Calculated properties

[SevenNet-0 (machine-learned potential)] NbNF (space group Pmn2_1, orthorhombic) (remark: without LO-TO splitting): highest zone-center phonon = 694 cm-1
[r2SCAN+D4] Al3InAs4 (space group P-43m) (remark: without LO-TO splitting): highest zone-center phonon = 372 cm-1
[MACE-MPA-0 (machine-learned potential)] CsAuSe (space group Cmcm), +1.5% biaxial strain in the (001) plane (remark: without LO-TO splitting): highest zone-center phonon = 223 cm-1
[CHGNet 0.3.0 (machine-learned potential)] HfZrGe2O8 (space group C222, orthorhombic) (remark: without LO-TO splitting): highest zone-center phonon = 818 cm-1
[PET-OMat-S (machine-learned potential)] NbPt2Ti3 (space group Pmc2_1, orthorhombic) (remark: without LO-TO splitting): highest zone-center phonon = 284 cm-1
[GGA-PBE] ordered LiCl0.75Br0.25 (space group Cmmm, orthorhombic), uniaxial [100] strain of -3% (remark: without LO-TO splitting): highest zone-center phonon = 402 cm-1
[GGA-PBEsol] K4HF3 (space group P4/mmm) (remark: without LO-TO splitting): highest zone-center phonon = 716 cm-1
[GGA-PBEsol] B2 TiPt (space group Pm-3m, cubic) (remark: without LO-TO splitting): highest zone-center phonon = 150 cm-1
[GGA-PBEsol] cubic Laves phase LuAl2 (space group Fd-3m) (remark: without LO-TO splitting): highest zone-center phonon = 432 cm-1
[MACE-MPA-0+D3(BJ) (machine-learned potential)] BaSrZr2O6 (space group R3m, rhombohedral) (remark: without LO-TO splitting): highest zone-center phonon = 799 cm-1
[PBE+D3] ordered In0.5Ga0.5Se (space group P-6m2, hexagonal) (remark: without LO-TO splitting): highest zone-center phonon = 283 cm-1
[MACE-MPA-0 (machine-learned potential)] WAg (space group Pm-3m, cubic), 2 GPa (remark: without LO-TO splitting): highest zone-center phonon = 155 cm-1